Calculations on tetragonal Bi2CdO4 (I4_1/amd, #141) with r²SCAN yield a C11 of 52.8 GPa, a C12 of 17.9 GPa, a C13 of 19.4 GPa, a C33 of 93.2 GPa, a C44 of 20.7 GPa and a C66 of 13.7 GPa.

With r²SCAN, we obtain for monoclinic Ag2Mn2GeS6 (C2/m, #12) a C11 of 80.6 GPa, a C12 of 38.5 GPa, a C13 of 28.7 GPa, a C22 of 124 GPa, a C23 of 24.9 GPa and a C33 of 89.6 GPa.

With r²SCAN, we obtain for tetragonal Na5CuO2Se (P4/mmm, #123) a C11 of 75.0 GPa, a C12 of 10.8 GPa, a C13 of 24.9 GPa, a C33 of 91.4 GPa, a C44 of 12.3 GPa and a C66 of 18.6 GPa.

With r2SCAN+rVV10, we obtain for BaCaAsF (P4/nmm) a C11 of 80.0 GPa, a C12 of 16.0 GPa, a C13 of 32.2 GPa, a C33 of 41.6 GPa, a C44 of 16.6 GPa and a C66 of 22.7 GPa.

With r²SCAN, we obtain for orthorhombic LaZn2GaGe (Imm2, #44) a C44 of 47.7 GPa, a C55 of 42.4 GPa and a C66 of 45.5 GPa.

Calculations on BaPdAgSb2 (P4/nmm) with r2SCAN+rVV10 yield a C11 of 110 GPa, a C12 of 44.7 GPa, a C13 of 57.1 GPa, a C33 of 105 GPa, a C44 of 35.2 GPa and a C66 of 26.2 GPa.

Calculations on monoclinic C10H20Br2GeS4 (P2/c, #13) with r2SCAN+rVV10 yield a C46 of 2.7 GPa.

With r2SCAN+rVV10, we obtain for monoclinic NiV2Se4S2 (C2/m, #12) a C46 of -2.2 GPa.

Calculations on tetragonal Y2ScRh5B2 (P4/mbm, #127) with r²SCAN yield a C11 of 271 GPa, a C12 of 120 GPa, a C13 of 114 GPa, a C33 of 283 GPa, a C44 of 78.7 GPa and a C66 of 91.4 GPa.

With r²SCAN, we obtain for tetragonal CaGa8 (I4/mmm, #139) a C11 of 78.6 GPa, a C12 of 33.5 GPa, a C13 of 45.7 GPa, a C33 of 54.8 GPa, a C44 of 15.7 GPa and a C66 of 0.4 GPa.

With r²SCAN, we obtain for Ba3Pd3Ga (C2/m) a C44 of 15.7 GPa, a C55 of 16.2 GPa, a C66 of 9.5 GPa, a C15 of 0.9 GPa, a C25 of 1.1 GPa and a C35 of -4.2 GPa.

Calculations on Mg3Cr4(PO4)6 (P-1) with r2SCAN+U yield a C45 of -1.9 GPa, a C46 of -2.4 GPa and a C56 of 1.6 GPa.

Calculations on orthorhombic SnSbF5 (Pbcm, #57) with r2SCAN+rVV10 yield a C44 of 22.1 GPa, a C55 of 19.5 GPa and a C66 of 6.9 GPa.

Calculations on tetragonal Ca2Rh4GaSn3 (P-4m2, #115) with r²SCAN yield a C11 of 132 GPa, a C12 of 80.1 GPa, a C13 of 102 GPa, a C33 of 143 GPa, a C44 of 24.8 GPa and a C66 of 36.2 GPa.

With r²SCAN, we obtain for orthorhombic Sr2Ca5Sn3N2 (Cmmm, #65) a C44 of 32.3 GPa, a C55 of 48.2 GPa and a C66 of 38.4 GPa.

With r²SCAN, we obtain for orthorhombic Ca2Pt2Cu (Immm, #71) a C11 of 156 GPa, a C12 of 92.0 GPa, a C13 of 46.0 GPa, a C22 of 182 GPa, a C23 of 52.0 GPa and a C33 of 133 GPa.

With r²SCAN, we obtain for LuV2Al20 (Fd-3m) a C11 of 178 GPa, a C12 of 64.1 GPa and a C44 of 70.5 GPa.

Calculations on Ho2Zn(SO4)2(TeO3)2 (P-1) with r²SCAN yield a C24 of 0.3 GPa, a C25 of -9.2 GPa, a C26 of -2.7 GPa, a C34 of 8.1 GPa, a C35 of -0.8 GPa and a C36 of 11.4 GPa.

Calculations on SrHfVO5 (C2/c) with r2SCAN+U (remark: elastically unstable) yield a C11 of 149 GPa, a C12 of 67.4 GPa, a C13 of 55.7 GPa, a C22 of 277 GPa, a C23 of 82.4 GPa and a C33 of 194 GPa.

Calculations on VMoAl (P3m1) with r²SCAN yield a C11 of 341 GPa, a C12 of 147 GPa, a C13 of 101 GPa, a C33 of 352 GPa, a C44 of 80.3 GPa and a C14 of -33.2 GPa.

Calculations on CsRb2TlBr4 (P2/m) with r2SCAN+rVV10 yield a C44 of 13.4 GPa, a C55 of 13.7 GPa, a C66 of 8.1 GPa, a C15 of -7.6 GPa, a C25 of 7.6 GPa and a C35 of 0.0 GPa.

With r2SCAN+U, we obtain for monoclinic Ba2Mn(OH)6 (P2_1/c, #14) a C11 of 58.0 GPa, a C12 of 35.5 GPa, a C13 of 39.9 GPa, a C22 of 58.2 GPa, a C23 of 31.8 GPa and a C33 of 72.7 GPa.

Calculations on Co2CrV3(PO4)6 (P1) with r2SCAN+U yield a C24 of -4.6 GPa, a C25 of -1.2 GPa, a C26 of -21.2 GPa, a C34 of -12.5 GPa, a C35 of -24.1 GPa and a C36 of 1.5 GPa.

Calculations on monoclinic Y2Ni2Zn (C2/c, #15) with r²SCAN yield a C46 of 3.2 GPa.